Simulation summary

At the DFT-HSE06 level, Mg10 S1 Se1 Te8 (C222) shows a formation energy from the elements of -1.10 eV atom⁻¹.

According to DFT-HSE06, B1 Ni2 Pt1 (Cmcm) (remark: doubtful: it includes the strain energy of another functional's geometry) has a formation energy from the elements of -0.24 eV atom⁻¹.

According to optPBE-vdW, Ge2 Pb1 Se3 (Cmcm) (remark: doubtful: it includes the strain energy of another functional's geometry) has a formation energy from the elements of -0.21 eV atom⁻¹.

According to r2SCAN+SOC, Ba4 Br5 Sb1 (C2/m) (remark: doubtful: it includes the strain energy of another functional's geometry) has a formation energy from the elements of -2.30 eV atom⁻¹.

At the DFT (LDA) level, a 2D sheet of 1T-TiSSe (1-layer-thick film) (remark: doubtful: it includes the strain energy of another functional's geometry) shows a formation energy from the elements of -1.25 eV atom⁻¹.

At the r2SCAN+rVV10 level, Al1 P3 Sc2 (C222) (remark: doubtful: it includes the strain energy of another functional's geometry) shows a formation energy from the elements of -0.94 eV atom⁻¹.

According to DFT-HSE06, Al3 Cu2 Ni1 Sc2 Zr1 (Amm2) has a formation energy from the elements of -0.56 eV atom⁻¹.

At the DFT-PBEsol level, Ba4Si3Ge9 (Cm) shows a formation energy from the elements of -0.35 eV atom⁻¹.

According to DFT-PBEsol, Ga5N2P3 (Imm2) has a formation energy from the elements of -0.31 eV atom⁻¹.

At the DFT-HSE06 level, Au3 Sb2 (Ibam) (remark: doubtful: it includes the strain energy of another functional's geometry) shows a formation energy from the elements of 0.02 eV atom⁻¹.

According to PET-OMat-S (machine-learned potential), Ti8AgPdZn2 (I4/mmm) has a formation energy from the elements of -0.21 eV atom⁻¹.

According to DFT-HSE06, Au1 Sb4 Sn5 (I4/mmm) (remark: doubtful: it includes the strain energy of another functional's geometry) has a formation energy from the elements of 0.04 eV atom⁻¹.

According to DFT-HSE06, Co3 Ir1 Pd2 Y8 (Pm) has a formation energy from the elements of -0.37 eV atom⁻¹.

According to PET-OMat-S (machine-learned potential), Bi1 Cs2 I6 In1 (R$\bar{3}$) has a formation energy from the elements of -1.06 eV atom⁻¹.

At the RPA@r2SCAN level, Al1 C3 Nb2 Zr1 (Cm) shows a formation energy from the elements of -0.41 eV atom⁻¹.

At the SevenNet-0 (machine-learned potential) level, TiPt8 (I4/mmm) shows a formation energy from the elements of -0.43 eV atom⁻¹.

At the TM level, HgSiO3 (R-3c) shows a formation energy from the elements of -1.64 eV atom⁻¹.

According to r2SCAN+SOC, Hf2 In5 (P4/mbm) has a formation energy from the elements of -0.25 eV atom⁻¹.

At the vdW-DF2 level, Nb1 Pt2 Se3 Te3 (Cm) (remark: doubtful: it includes the strain energy of another functional's geometry) shows a formation energy from the elements of -0.15 eV atom⁻¹.

As measured, MgAl2O4 (spinel, Fd-3m) has a formation enthalpy of -549.5 kcal/mol (298.15 K, activity-corrected Al-Mg melt equilibrium). At the PBEsol+D3(BJ) level, CaTi2O4-type MgAl$_{2}$O$_{4}$ (remark: doubtful: it includes the strain energy of another functional's geometry) shows a formation energy from the elements of -3.01 eV atom⁻¹.

According to r2SCAN+D3(BJ), Mg5HgO6 (C2/m) has a formation energy from the elements of -2.54 eV atom⁻¹.

At the DFT-PBEsol level, Al3 As2 P1 (Imm2) shows a formation energy from the elements of -0.48 eV atom⁻¹.

At the r2SCAN+rVV10 level, Ba2 Cr1 F1 O3 (P4/nmm) (remark: doubtful: it includes the strain energy of another functional's geometry) shows a formation energy from the elements of -3.10 eV atom⁻¹.

At the PET-OMat-S (machine-learned potential) level, Al1 Mn1 Ru1 Ti1 (F$\bar{4}$3m) shows a formation energy from the elements of -0.54 eV atom⁻¹.